First-principles data

Formula & Space group & Theory & Result \\
\hline
Ti2Ir5Pt & Pbam & r²SCAN & nearest neighbours (Ti–Ir) 2.68 Å; nearest neighbours (Ir–Ir) 2.71 Å; nearest neighbours (Ir–Pt) 2.73 Å \\
K3Cu2FeF9 & P-3m1 & HSE & sizes of the largest moments within atomic spheres (Fe) 3.39 μB; sizes of the largest moments within atomic spheres (Cu) 0.83 μB \\